| crystal | space group | functional | mean linear thermal expansion at 300 K in the full quasi-harmonic approximation by r2SCAN [10⁻⁶/K] | share of the positive part of the expansion at 300 K that modes with a negative Grüneisen parameter cancel, by r2SCAN [%] |
|---|---|---|---|---|
| La3AlO6 | Cmc21 | r2SCAN meta-GGA | 9.7 | 0.00 |